First-principles data

| crystal | space group | theory | result |
|---|---|---|---|
| CsAlBr4 (cesium aluminum bromide) | I4_1/a | r²SCAN+rVV10 | density 3.51 g/cm³; energy above competing phases 36 meV/atom; cohesive energy 3.34 eV/atom |
| lithium palladium arsenide LiPdAs | P6_3/mmc | r²SCAN | energy of formation -0.6 eV/atom |
| Mg2ZrBr6 | P3m1 | r²SCAN | density 4.21 g/cm³; energy above competing phases 24 meV/atom; cohesive energy 3.52 eV/atom |
| NbIrGe | Pnma | PBE | net moment 0.0 μB/atom |